Computed values

crystal, space group, theory, remark, calculated E_g (with SOC) [eV]
Cs2KCmCl6, Fm-3m, r²SCAN+rVV10, -, 3.64
Au3Y, P63/mmc, r²SCAN, -, 0.00
BaGaPd2Sb, P4/nmm, r²SCAN, -, 0.00
Hf2Rh2Sc, Cmcm, r²SCAN, -, 0.00
Pt9RhZr2, P4/mmm, r²SCAN, -, 0.00
La2RhPt6B, R-3m, r²SCAN, -, 0.00
BaSb2Sc2, I4/mmm, r²SCAN+rVV10, -, 0.00
Cs4H6Ir, R-3c, r²SCAN+rVV10, -, 0.00
CoHfRuSc, F-43m, r²SCAN, -, 0.00
AlCaO5Ta, P21/c, r²SCAN, -, 4.43
Ta2MnRu3, P4/mmm, r²SCAN, -, 0.00
Ag6Au2In, C2/c, r²SCAN, -, 0.00
CoTa8Se8, Pnma, r²SCAN, -, 0.00
BiP2O6, Cmcm, HSE06, -, 0.00
Ba4NiO30Ta10, C2, HSE06, -, 3.91
RbPdThS3, P21/m, HSE06, -, 0.00
MgPa8S17, C2/m, r²SCAN, -, 0.00
BiRb4Se8Sm3, R-3m, HSE06, 4f levels left out, 2.57
Ba8Rh2Pt, C2/m, r²SCAN+rVV10, -, 0.00
Mn2Pt9Sb, P4/mmm, r²SCAN, -, 0.00
AuGeTm, P63mc, r²SCAN, 4f levels left out, 0.00
O6PtRh2Zn, Cmmm, r²SCAN, -, 0.00
AuScSnTe3, Cmcm, HSE06, -, 0.00
Ir3RuSi4Y2, P-4m2, r²SCAN, -, 0.00